Calculated properties

According to r²SCAN+rVV10, a zero-bias junction of FE Hf0.5Zr0.5O2(001) (Pca2_1) with O-terminated RuO2(100) on both sides (8 cation planes thick, ordered alloy, rutile RuO2 strained to fit the film, abrupt single-domain model, polarization counted from cubic fluorite, with 1/2 N added for each outermost cation at its top interface) (remark: not checked against measurements; an energy is sensitive to spin) has an energy difference between polarization states (up minus down) of -0.59 J m⁻².